First-principles data

A surface O atom (bonded to 3 Hf, and to Ti of the adsorbate; 1.3 Å below the adsorbate-free surface's top heavy atom) beside intact adsorbed Ti(OMe)4 on hydroxylated monoclinic HfO2(-111), with 2.3 terminal OH and 2.3 bridging OH per nm² (coverage 0.76 per nm²) was studied in r2SCAN+rVV10 (remark: a bond of the surface opens), where its shortest bond length O-Hf equals 2.23 Å, its longest bond length O-Hf equals 2.29 Å and its bond length O-Ti (to the adsorbate) equals 1.93 Å.